{"formula": "Ba2BiUS6", "sg": "C2/m, monoclinic", "xc": "r²SCAN+rVV10 shifted to the HSE06 gap", "n_∞": 2.65, "high-frequency dielectric constant": 7.01, "n at 589 nm": 2.94, "birefringence Δn at long wavelengths": 0.045, "Δn at 589 nm": 0.034, "E_onset (direct absorption, α = 1/μm) [eV]": 2.55}
{"formula": "La2B3Br", "sg": "P-6m2, hexagonal", "xc": "r²SCAN", "bulk modulus B_0 [GPa]": 74}
{"formula": "Sc2Fe3Rh", "sg": "P63/mmc", "xc": "r²SCAN", "mean Bader charge on scandium atoms [e]": 1.48, "mean Bader charge on iron atoms [e]": -0.45, "mean Bader charge on rhodium atoms [e]": -1.60}
{"formula": "Fe3Co", "sg": "C2/m", "xc": "r²SCAN", "volume magnetization μ_0M [T]": 2.49, "Fermi-level spin polarization [%]": -28, "measured": "Fe3Co (phase not stated): saturation magnetisation 2.504 T (298 K)"}